| crystal | case | theory | remark | change in apparent activation energy relative to the clean surface, both measured from the gas phase [eV] |
|---|---|---|---|---|
| formation of NH2* and H* from NH3* on the Mo(110) slab with EtCp preadsorbed at a surface density of 2.3 nm⁻² | slab cell with a surface area of 1.75 nm² | rev-vdW-DF2 | this method missed its lab check on clean surfaces' barriers; the clean surface's cell may differ in width | 0.38 |
| surface reaction CH3CH2OH* → CH3CH2O* + H* over Ru(0001) at a chd coverage of 1.9 per nm² | 1.59 nm² cell, chd: 1,3-cyclohexadiene | optB88-vdW//rev-vdW-DF2 | the same calculation in rev-vdW-DF2 missed its lab check on clean surfaces' barriers; the clean surface's cell may differ in width | -0.12 |
| the reaction Rh(cod)(Cp)* → Rh(Cp)* + cod* on Rh(211) precovered with 1.1 (Cp) per nm² | 1.78 nm² cell, cod: 1,5-cyclooctadiene | RPBE//rev-vdW-DF2 | DFT didn't follow the whole path; the clean surface's value is doubtful | 1.11 |